| formula | space group | functional | mixing enthalpy with respect to C2 Ga3Al2Sb5 and C2 Ga3Al2Bi5 [meV/atom] |
|---|---|---|---|
| Al2Bi3Ga3Sb2 | No. 5 | HSE06 | 7.011 |